Simulation summary

Crystal & Symmetry & System & Functional & Remark & Result \\
\hline
WCr3P6Sb2 & Cm, #8 & - & WC & doubtful: the average over energy may be far from the value at the Fermi level itself, and can even change the other way & density of states N(E) averaged over approximately EF ± 0.4 eV 0.373 states/eV per atom \\
Cu3AgPb2S4Se2 & P1, #1 & same cell size and shape as Cu3AgSn2S4Se2 & r²SCAN & - & density of states N(E) averaged over approximately EF ± 0.4 eV 0.543 states/eV per atom \\
Ta6HgAu & P4/mmm & - & PBEsol & - & density of states N(E) averaged over approximately EF ± 0.4 eV 0.803 states/eV per atom \\
HfZr2TaSe8 & P2/m, #10 & - & LDA & - & density of states N(E) averaged over approximately EF ± 0.4 eV 0.315 states/eV per atom \\
LiNbIrAl & P42/mmc & - & LDA & - & density of states N(E) averaged over approximately EF ± 0.4 eV 0.373 states/eV per atom \\
Ti2W10Al3Cu & Fmm2, #42 & (001) plane strained biaxially by +1.5% & PBEsol & - & density of states N(E) averaged over approximately EF ± 0.4 eV 0.793 states/eV per atom; E_strain 10.51 meV per atom; avg. in-plane stress (+ = tension) 7.239 GPa \\
Ti2Nb2WRu3 & P4mm, #99 & P4mm configuration, 17% heteroatomic pairs & PBEsol & - & density of states N(E) averaged over approximately EF ± 0.4 eV 0.649 states/eV per atom \\
Sr3NbFe2Se9 & P-3m1 & - & OFR2 & - & density of states N(E) averaged over approximately EF ± 0.4 eV 0.658 states/eV per atom; degree of spin polarisation around EF -32.66 %; maximum local spin moment 2.855 Bohr magnetons \\
TlSe-type In0.5Ga0.5Se & - & initialized in the I4cm phase & HLE17 & - & density of states N(E) averaged over approximately EF ± 0.4 eV 0.146 states/eV per atom \\
In2AlSe4 & P-42c & - & PBEsol & - & density of states N(E) averaged over approximately EF ± 0.4 eV 0.337 states/eV per atom; energy relative to the I-42m ordering 26.64 meV per atom \\
Mg4La2AuAg & Pm, #6 & - & r²SCAN & - & density of states N(E) averaged over approximately EF ± 0.4 eV 0.599 states/eV per atom; E_rel (reference: Amm2 ordering, 67% unlike pairs) -0.926 meV per atom \\
MoZrSeTe3 & P3m1, #156 & under +0.75% shear between [11-20] and [0001] & rVV10 & - & density of states N(E) averaged over approximately EF ± 0.4 eV 0.375 states/eV per atom; E_strain 0.036 meV per atom; τ_shear 0.053 GPa \\
Sn2Pb13Si & P3m1, #156 & - & r²SCAN & - & density of states N(E) averaged over approximately EF ± 0.4 eV 0.284 states/eV per atom \\
Ti3TaCo4Si4 & Pmm2, #25 & same cell size and shape as Ti3TaCo4Al4 & HISS & - & density of states N(E) averaged over approximately EF ± 0.4 eV 0.316 states/eV per atom; degree of spin polarisation around EF -6.26 %; maximum local spin moment 1.953 Bohr magnetons \\
WHfS2Te2 & P-3m1, #164 & P = 3 GPa & HSE06+D3(BJ) & - & density of states N(E) averaged over approximately EF ± 0.4 eV 0.348 states/eV per atom \\
AuSnSb & F-43m, #216 & - & HSE06 & doubtful & density of states N(E) averaged over approximately EF ± 0.4 eV 0.296 states/eV per atom \\